Computed values

LAK on r2SCAN geometries predicts that GaN (space group P6_3mc) doped with 9.2×10²⁰ cm⁻³ of O replacing 2.08% of the N atoms (periodic dopants in the neutral charge state, lattice vectors of the r2SCAN-relaxed undoped host, spin-orbit effects omitted) (remark: not checked against measurements) has a Fermi level above the conduction band edge (undoped host with as many electrons in jellium) of 1.137 eV.

rev-vdW-DF2 gives the reaction cyclo[CH(SiI2)CHCHCHCH]* → (Cp)* + SiI2* on Si-terminated C49-TiSi2(021) (axes a < c < b) (remark: not checked against measurements; an adsorbate has partly split) a reaction energy (each species adsorbed separately) of -0.18 eV.

ωB97X-D3(BJ) gives the product complex of the gas-phase protolysis Ir(acac)3 + HCl → Ir(acac)2Cl + Hacac (singlet; Hacac: acetylacetone (enol), acac: acetylacetonate) an entropy at 298 K and 1 bar relative to the separated reactants of -126.6 J/(mol K) and a total Hirshfeld charge on the first reactant's atoms of 0.18 e.

RPBE-D3//r2SCAN+rVV10 predicts that atomic F adsorbed on bare Si0.5Ge0.5(100), with buckled dimers (p(2×2)) (coverage 0.82 per nm²) (remark: the same calculation in r2SCAN+rVV10 missed its lab check; one random arrangement of the alloy) has an adsorption energy (negative if bound) of -5.05 eV and an adsorption energy (against half a free F2 molecule) of -4.07 eV.

ωB97M-V//r2SCAN+rVV10 gives the reaction OH* + PhCOOH → C7H5O2* + H2O (PhCOOH = benzoic acid) on methylated amorphous SiO₂ with 2.8 × 10¹⁴ Si-CH₃/cm² and 1.4 × 10¹⁴ OH/cm² (SiOCH model) (cell footprint 1.45 nm²) (remark: not checked against measurements; one patch of a glass that a learned potential made; the slab may have a lower form) a reaction energy (from the separated reactants to the adsorbed products) of -0.58 eV, a reaction energy (from the separated reactants to the separated products) of -0.11 eV and a desorption energy of the gaseous product of 0.46 eV.

PW6B95-D3(BJ)//ωB97X-D3(BJ) gives the pre-reaction complex in the gas-phase reaction of HfI₄ with Si(NH₂)(OSiH₃)₃ to give Hf(NHSi(OSiH₃)₃)I3 and HI (singlet; second reactant: a molecular model of an amino group on oxide; surface modeled: silicon oxynitride) (remark: not checked against measurements) an enthalpy at 298 K relative to the separated reactants of -135.4 kJ/mol.

scalar-relativistic CCSD(T) predicts that an isolated pair of neutral O and Ar atoms (lowest electronic state found, classical scattering by the repulsive part of the potential, by centre-of-mass energy) (remark: not checked against measurements) has a momentum-transfer cross section (at 100 eV) of 2.04 Å², a momentum-transfer cross section (at 300 eV) of 1.21 Å², a momentum-transfer cross section (at 1000 eV) of 0.529 Å² and a momentum-transfer cross section (at 3000 eV) of 0.209 Å².

r2SCAN predicts that an O atom (bonded to 3 In and 1 Zn; 2.79 Å from the defect) at an O vacancy (charge +2; the missing O was bonded to 4 In; nearest metals In at 2.3 Å, In at 2.4 Å, In at 2.5 Å, In at 2.6 Å and In at 3.6 Å) in amorphous 3:1:1 indium-gallium-zinc oxide (remark: such values missed their lab check; a learned potential made the glass; the sign means little, as η is near 1) has a quadrupole coupling C_Q of ¹⁷O of -2.57 MHz and a field-gradient asymmetry η of 0.97.

r2SCAN predicts that GaN (space group P6_3mc) doped with 9.2×10²⁰ cm⁻³ of Mg replacing 2.08% of the Ga atoms (periodic charge-neutral doping, pristine r2SCAN lattice constants) (remark: the same calculation in HSE06 missed its lab check) has a change from spin-orbit coupling in the optical effective mass (undoped host with as many holes in rigid bands) of 0.0 %.

r2SCAN on r2SCAN+rVV10 geometries gives intact adsorbed SiH3Cl on non-crystalline Al₂O₃ carrying 7.2 OH per nm² of surface (adsorbate coverage of 0.90 per nm²) (remark: one small patch, and a learned potential made the glass; the surface is metastable, as it has a lower form; a bond of the surface opens) a shift of the vacuum level by the adsorbate (relative to the adsorbate-free surface) of 0.25 eV.

LDA predicts that Ba-substituted polar orthorhombic ZrO₂ with Ba on 3.12% of cation sites and 1.56% of the O sites vacant to compensate it ((111) epitaxial film, -2% biaxial strain, alloy modeled by one Zr₃₁BaO₆₃ SQS) (remark: not checked against measurements) has a calculated band gap (counting any defect levels) of 3.66 eV.

r2SCAN gives hydrogen interstitial defect in amorphous In-Ga-Zn oxide of metal composition In:Ga:Zn = 2:1:2 (two H–In bonds (1.83 Å, 2.22 Å), first O neighbour of H at 2.49 Å, defect in the -1 charge state) (remark: a learned potential made the glass; this method's wavenumbers just missed their lab check) a highest harmonic wavenumber of H of 1446 cm-1 and a Bader charge of H of -0.45 e.

optB88-vdW//rev-vdW-DF2 gives the TiCl₄* + AlCl₃* ⟶ AlCl₄* + TiCl₃* step at the Al-terminated γ-TiAl (110) slab (remark: this method puts whole depositions too far uphill) a reaction energy (each species adsorbed separately) of 0.75 eV.

HSE06 on r2SCAN geometries gives an O atom (bonded to 2 In and 1 Ga; to 3 In and 1 Ga without the defect; 3.90 Å from the defect) at interstitial H (charge +1; as a hydroxyl; nearest metals Ga at 2.4 Å, Ga at 2.5 Å, In at 2.5 Å, In at 2.6 Å and Zn at 3.3 Å) in glassy InGaZnO₄ (remark: such values missed their lab check; a learned potential made the glass) a quadrupole coupling C_Q of ¹⁷O of -3.18 MHz.

PBEsol on HSE06 geometries gives an O–N defect pair (Oᵢ–Nᵢ) in 4H-carborundum (4H polytype, charge +2, spin 1/2, about Cs symmetry, nucleus: Si with 4 C at 1.86 to 1.97 Å, 2.81 Å from the atom with the most spin, mean of 2 alike) a net spin on the atom (in its Voronoi cell) of 0.038 electrons.

LAK on r2SCAN geometries gives R3m InGaZnO₄ with Al substituted for 4% of the Zn atoms (4.9×10²⁰ cm⁻³) (crystal with separate Ga and Zn layers, neutral dopants in a periodic supercell, undoped r2SCAN lattice parameters, without SOC) (remark: not checked against measurements) a Fermi level above the conduction band edge (undoped host with as many electrons in rigid bands) of 0.762 eV and a density of states at the Fermi level (undoped host with as many electrons in rigid bands) of 1.2e+21 per eV per cm³.

r2SCAN ΔSCF on r2SCAN+rVV10 geometries gives a C atom (bonded to O and 2 C) of intact adsorbed acetylacetone (enol) on bare cubic TaN(100), distorted (coverage 0.65 per nm²) (remark: its lab check passed, but had no case like this; the thin slab distorts; the surface is metastable, as it has a lower form; the slab is probably too thin, so it may be 0.4 eV off; at best metastable, as a reacted form is lower) a core-level C 1s binding energy (from the Fermi level, calibrated to one measured line) of 286.32 eV.

PBEsol on rescaled r2SCAN geometries gives the V_Al–He complex in scandium trialuminide [Pm3̄m] (remark: not checked against measurements) a log10 of the vacancies per host atom needed to trap half of the He (100 °C) of -22.2, a log10 of the vacancies per host atom needed to trap half of the He (400 °C) of -12.8 and a log10 of the vacancies per host atom needed to trap half of the He (800 °C) of -8.5.

r2SCAN gives a C interstitial defect (Cᵢ) in OsAl [Pm3̄m] (remark: not checked against measurements) a formation energy relative to that of C's most stable site (extreme Os-rich limit, where a native defect costs no energy) of 0.00 eV, a formation energy relative to that of C's most stable site (extreme Al-rich limit, where a native defect costs no energy) of 0.00 eV and a formation energy relative to that of C's most stable site (chemical potentials midway between their two extremes) of 0.00 eV.

PBEsol gives YNiGe₂ [Cmcm] (r2SCAN cell and atomic positions, with b > c > a) a ballistic conductance per area (across the (001) plane) of 0.556 ×10¹⁵ S/m², a ballistic conductance per area (across the (100) plane) of 0.549 ×10¹⁵ S/m², a ballistic conductance per area (across the (010) plane) of 0.381 ×10¹⁵ S/m², a ballistic conductance per area (across the (110) plane) of 0.544 ×10¹⁵ S/m², a ballistic conductance per area (across the (101) plane) of 0.543 ×10¹⁵ S/m² and a ballistic conductance per area (across the (011) plane) of 0.551 ×10¹⁵ S/m².

PBE0-D3(BJ)//ωB97X-D3(BJ) predicts that the gas-phase dissociative electron attachment e⁻ + SiH3(vinyl) → SiH2(vinyl) + H⁻ (remark: not checked against measurements) has a thermochemical threshold energy at 0 K of 3.03 eV.

r2SCAN+rVV10 on rescaled PBEsol geometries predicts that manganese as a solute on the (100) face of copper [Fm3̄m] (Mn embedded in the topmost layer at the base of the step, replacing one Cu, Mn–Mn spacing 7.6 Å along the step, steps running along [011] between 11.4 Å terraces on non-reconstructed vicinal (9 1̄ 1)) has a magnetic moment of Mn of 4.1 μB.

rev-vdW-DF2//r2SCAN+rVV10 gives the reaction [C2H3O2]* + TiCl4 → Cl* + [C2H3O2]TiCl3* at a full inhibitor layer of acetic acid (bound by AcOH → C2H3O2* + ½ H2; 7.6 per nm²) on clean Ru(0001) surface (cell footprint 1.57 nm²) (remark: not checked against measurements; a chelated product may be lower; a product has no bond to the surface, and might desorb) a reaction energy (from the separated reactants to the adsorbed products) of -1.05 eV.

PBEsol + Boltzmann transport with a constant mean free path gives BaMgGe [P4/nmm] (geometry optimized at the r²SCAN level) (remark: not checked against measurements) a transverse orbital magnetoresistance Δρ/ρ (averaged over three axes, with field times mean free path at 100 T nm) of 3.3 %, a transverse orbital magnetoresistance Δρ/ρ (averaged over three axes, with field times mean free path at 1000 T nm) of 91 %, a longitudinal orbital magnetoresistance Δρ/ρ (averaged over three axes, with field times mean free path at 100 T nm) of 1.1 % and a longitudinal orbital magnetoresistance Δρ/ρ (averaged over three axes, with field times mean free path at 1000 T nm) of 13 %.

optB88-vdW//r2SCAN+rVV10 predicts that the reaction MoO2Cl2 → MoOCl2* + O* at a full inhibitor layer of acetylacetone (enol) (bound by Hacac → C5H7O2* + ½ H2; 2.7 per nm²) on clean Co(0001) surface (cell footprint 1.47 nm²) (remark: not checked against measurements; the inhibitors move aside, over an unknown barrier; the top may be a constrained point on the way into the layer) has a transition-state energy (relative to the separated reactants) of 0.29 eV and a shift of the transition-state energy by the inhibitor (inhibited less uninhibited surface, each at its best site) of 1.79 eV.

transition-state theory on optB88-vdW//r2SCAN+rVV10 predicts that the reaction [C4H9O3P]H* + MoF6 → [C4H9O3P]MoF5* + HF at a full inhibitor layer of butylphosphonic acid (bound by BuPO3H2 → PC4H10O3* + ½ H2; 5.6 per nm²), less one molecule per cell, on bare TiN(100) slab (1.78 nm² slab cell, gas phase at 10 Pa) (remark: not checked against measurements; from a constrained structure, not a true saddle; the adsorbed precursor is ionized, so this holds only at about one per cell; the top may be a constrained point on the way into the layer; with estimated vibrations) has a Arrhenius activation energy of the reaction from the adsorbed state (400 °C) of 0.26 eV and a log10 of the rate constant of the reaction from the adsorbed state in s⁻¹ (400 °C) of 10.2.

LAK + Landauer transport gives the 111° asymmetrical (1 0 1)/(5̄ 3̄ 1) grain boundary of NiSi (MnP structure) (remark: the same calculation in r2SCAN missed its lab check on pure metals' clean boundaries; may not be converged) a specific resistance of 1.78 fΩ m², a mean electron reflection probability (incident from the (1 0 1) grain) of 52.0 %, a mean electron reflection probability (incident from the (-5 -3 1) grain) of 51.3 % and a Landauer conductance per area of 0.2900 ×10¹⁵ S/m².

B2GP-PLYP-D3(BJ)//ωB97X-D3(BJ) predicts that the gas-phase reaction e + VCl₃(NCO) → VCl₂(NCO) + Cl⁺ + 2e (remark: not checked against measurements; an electronic state is unsure) has a thermochemical threshold energy at 0 K of 16.32 eV.

HSE06 gives polar orthorhombic (Pca21) HfO2 with Y on 12.5% of the cation sites, Si on 6.25% of the cation sites and compensating vacancies on 3.12% of the O sites (stress-free, one quasi-random Hf26Y4Si2O62 cell, single domain, axis 1 the long one and 3 along the polarization as counted from fluorite) (remark: not checked against measurements; the polar phase is strongly distorted; functionals disagree widely) a piezoelectric constant e33 of -1.41 C/m².

ωB97M-V//ωB97X-D3(BJ) gives the gas-phase dissociation RhCp(CO)(SMe2)⁺ → Rh(CO)(SMe2)⁺ + Cp (remark: not checked against measurements; a ground state's spin is unsure) a dissociation energy at 0 K of 3.72 eV.

transition-state theory on optB88-vdW//r2SCAN+rVV10 predicts that the reaction O-H* + Hf(NMe2)4 → O-Hf(NMe2)3* + HNMe2 (Hf(NMe2)4 = tetrakis(dimethylamido)hafnium) at a full inhibitor layer of aniline (bound by aniline + OH* → C6H6N* + H2O; 4.2 per nm²), less one molecule per cell, on Cu₂O(100) surface bearing 5.6 bridging OH groups per nm², representing the native oxide of copper (1.43 nm² slab cell, gas phase at 10 Pa) (remark: not checked against measurements; with estimated vibrations) has a Arrhenius activation energy of the reaction from the adsorbed state (250 °C) of 1.54 eV, a log10 of the rate constant of the reaction from the adsorbed state in s⁻¹ (250 °C) of -6.1, a log10 of the reverse rate constant in s⁻¹ (250 °C) of 9.8 and a log10 of the reaction probability per collision (250 °C) of -15.0.

HSE06 gives an O–vacancy defect pair (Oᵢ–Va_Ge) in α-germanium (at the measured lattice, charge -1, spin 1/2, about Cs symmetry, nucleus: O with 2 Ge at 1.84 Å, part of the defect, 2.89 Å from the atom with the most spin) (remark: probably depends on the cell's size; sensitive to the k-mesh) a quadrupole coupling eQVzz/h of ¹⁷O of -9.23 MHz, a field-gradient asymmetry η of 0.22, a net spin on the atom (in its Voronoi cell) of 0.032 electrons, a net s spin on the atom (in its PAW sphere) of 0.001 electrons and a net p spin on the atom (in its PAW sphere) of 0.018 electrons.